Computed values

Calculations on Li/Si co-substituted wurtzite GaN with cation-site fractions of 2.08% Li and 4.17% Si (unstressed, disorder represented by a single Ga45Si2LiN48 quasirandom cell) with r2SCAN+rVV10 yield a mean bond length of Li of 2.014 Å.